First-principles data

## Ti₃IrPd₂ (P4/mmm)
DFT (r2SCAN) results
density of electronic states at εF: 0.92 per eV per atom

## La₄Al₃Sn (Pmm2)
DFT (r2SCAN) results
computed bandgap: 0.00 eV

## Sc12Pt6In (Im-3)
DFT (r2SCAN) results
heat of formation: -0.89 eV atom⁻¹

## MgTa₂Pt₉ (P4/mmm)
DFT (r2SCAN) results
real part of the dielectric constant at a wavelength of 633 nm: 19
imaginary part of the relative permittivity at 633 nm: 34

## Ti₆Os₇Al₁₆ (Fm3̄m), Os-189 Mossbauer data
DFT (r2SCAN) results
mean IS (rel. to Ir-189 source): -0.59 mm/s

## BiMn(AsO₄)₂ (I4̄m2)
DFT (r2SCAN) results
mean atomic spin moment of manganese including its induced spin density: 4.54 μB

## ZrPd₇ (Fm3̄m)
DFT (r2SCAN) results
σ_abs/V for a small spherical nanoparticle in water at λ = 400–700 nm: 16 μm²/μm³
σ_abs/V for a small spherical nanoparticle in water at λ = 700–1350 nm: 5.2 μm²/μm³

## Ti₂Mn₂IrPtAl₂ (P4̄m2)
DFT (r2SCAN) results
distance between the nearest titanium and iridium atoms: 2.58 Å
distance between the nearest titanium and manganese atoms: 2.58 Å
distance between the nearest manganese and aluminum atoms: 2.60 Å
distance between the nearest platinum and aluminum atoms: 2.67 Å

## La₄Rh₂In₅ (P2/m)
DFT (r2SCAN) results
Im ε_inter at ħω = 3 eV: 11
Im ε_inter at ħω = 5 eV: 7.4

## LaCuAu₂ (C2/c)
DFT (r2SCAN) results
Im ε_inter at ħω = 0.5 eV: 67
Im ε_inter at ħω = 0.75 eV: 38
Im ε_inter at ħω = 1 eV: 25
Im ε_inter at ħω = 1.25 eV: 21
Im ε_inter at ħω = 1.5 eV: 19
Im ε_inter at ħω = 2 eV: 16

## Mg₂MnNpO₈ (Cmmm)
DFT (r2SCAN) results
saturation magnetic polarisation Js: 0.18 T

## Mg₂Cu₄Au₃ (C2/m)
DFT (r2SCAN) results
σ_abs/V for a small spherical nanoparticle in water at λ = 400–700 nm: 28 μm²/μm³
σ_abs/V for a small spherical nanoparticle in water at λ = 700–1350 nm: 1.8 μm²/μm³